With HSE06, we obtain for the (001) intermetallic Mn2Pd6Ag surface (C2/m) (slab thickness = 7.8 Å) (remark: not the ground state) a density of states within about 0.2 eV of the Fermi energy of 0.344 states/eV per atom, a degree of spin polarisation around EF of -18.42 % and a max. atomic spin moment ms of 4.509 μB. Calculations on the (110) full-Heusler AlCo2Mn surface (slab thickness = 8.0 Å) with r2SCAN yield a density of states within about 0.2 eV of the Fermi energy of 0.501 states/eV per atom, a degree of spin polarisation around EF of -6.13 % and a max. atomic spin moment ms of 3.507 μB. With r2SCAN, we obtain for the (010) intermetallic Ni6GaAl5 surface (Cmmm) (slab thickness = 6.1 Å) (remark: doubtful) a density of states within about 0.2 eV of the Fermi energy of 0.460 states/eV per atom. With LDA, we obtain for intermetallic NiCu (R-3m) a density of states within about 0.2 eV of the Fermi energy of 1.132 states/eV per atom, a ⟨vF⟩ of 2.628 10⁵ m/s, a degree of spin polarisation around EF of -58.54 % and a max. atomic spin moment ms of 0.396 μB. Calculations on the (110) intermetallic V5RhPt4 surface (P4/mmm) (slab thickness = 3.8 Å) with optB88-vdW yield a density of states within about 0.2 eV of the Fermi energy of 1.320 states/eV per atom. Calculations on intermetallic Ti3Co2Ga3 (P-62m) with LDA yield a density of states within about 0.2 eV of the Fermi energy of 0.522 states/eV per atom. With PBEsol, we obtain for the (010) surface of KRuPb2O6 (P21/c) (12.5 Å film) a density of states within about 0.2 eV of the Fermi energy of 0.328 states/eV per atom, a degree of spin polarisation around EF of 24.04 % and a max. atomic spin moment ms of 0.735 μB. Calculations on the (100) intermetallic BaAg3In surface (I4mm) (slab thickness = 10.0 Å) with HSE06 yield a density of states within about 0.2 eV of the Fermi energy of 0.307 states/eV per atom. Calculations on the (100) surface of CaNbIr2Al (I-4m2) (6.2 Å film) with PBEsol yield a density of states within about 0.2 eV of the Fermi energy of 0.718 states/eV per atom. With r2SCAN, we obtain for MgYSc (P4/nmm) a density of states within about 0.2 eV of the Fermi energy of 1.207 states/eV per atom. Calculations on a (001) film of CaLaSi2 (about 13 Å thick (on the ordered crystal's own axes)) with r2SCAN yield a density of states within about 0.2 eV of the Fermi energy of 0.425 states/eV per atom. Calculations on the (110) intermetallic Fe3Al5 surface (P4/mmm) (slab thickness = 10.4 Å) with r2SCAN (remark: doubtful) yield a density of states within about 0.2 eV of the Fermi energy of 0.317 states/eV per atom, a degree of spin polarisation around EF of -46.30 % and a max. atomic spin moment ms of 2.259 μB. With r2SCAN, we obtain for the (100) surface plane of FePdP (iron palladium phosphide) (P4/nmm) (slab thickness = 5.4 Å) a density of states within about 0.2 eV of the Fermi energy of 0.545 states/eV per atom, a degree of spin polarisation around EF of -16.19 % and a max. atomic spin moment ms of 2.591 μB. With HSE06, we obtain for FeZn2 (Cmcm) a density of states within about 0.2 eV of the Fermi energy of 0.246 states/eV per atom, a degree of spin polarisation around EF of -5.40 % and a max. atomic spin moment ms of 2.932 μB. With rMS-RPBEl, we obtain for the (11-20) PSe2Y3 surface (P-3m1) (slab thickness = 8.0 Å) a density of states within about 0.2 eV of the Fermi energy of 0.526 states/eV per atom. With vdW-DF-C09, we obtain for the (010) GeSi5VW2 surface (Fmm2) (slab thickness = 20.4 Å) a density of states within about 0.2 eV of the Fermi energy of 0.453 states/eV per atom. Calculations on the (001) surface of BaNiSb (P213) (13.6 Å film) with MS0 yield a density of states within about 0.2 eV of the Fermi energy of 0.579 states/eV per atom. Calculations on the (001) surface of Sb5Se8 (F-43m) (11.7 Å film) with r2SCAN yield a density of states within about 0.2 eV of the Fermi energy of 0.320 states/eV per atom. With HSE06, we obtain for ScRhCuSi2 (scandium rhodium copper silicide) (I-4m2) a density of states within about 0.2 eV of the Fermi energy of 0.494 states/eV per atom. Calculations on the (100) surface of Zr4PtCu (I422) (13.3 Å film) with PBEsol yield a density of states within about 0.2 eV of the Fermi energy of 1.089 states/eV per atom. Calculations on the (11-20) AuC2SiV4 surface (P-6m2) (slab thickness = 4.4 Å) with vdW-DF-C09 yield a density of states within about 0.2 eV of the Fermi energy of 0.598 states/eV per atom. Calculations on a (110)-oriented film of intermetallic HfZr2Ag (approx. thickness 9 Å, Ti instead of the outermost Zr) with HSE06 yield a density of states within about 0.2 eV of the Fermi energy of 0.595 states/eV per atom, a degree of spin polarisation around EF of 34.61 % and a max. atomic spin moment ms of 1.480 μB. With HSE03, we obtain for the (110) surface plane of Ti5Se4 (titanium selenide) (I4/m) (slab thickness = 13.6 Å) a density of states within about 0.2 eV of the Fermi energy of 0.539 states/eV per atom. Calculations on the (001) surface of ScNi8P2 (C2/m) (13.4 Å film) with PBEsol yield a density of states within about 0.2 eV of the Fermi energy of 0.684 states/eV per atom.